| formula | symmetry | system | functional | result |
|---|---|---|---|---|
| MnGa2Al6 | P-62m | uniaxial strain ε = +2% along [0001] | r²SCAN+rVV10 | energy relative to the unstrained cell 2.383 meV/atom; uniaxial stress, positive in tension 2.256 GPa |
| Mo6IrRh | Pm-3 | - | MACE-MPA-0 (machine-learned potential) | formation energy -0.07 eV/atom |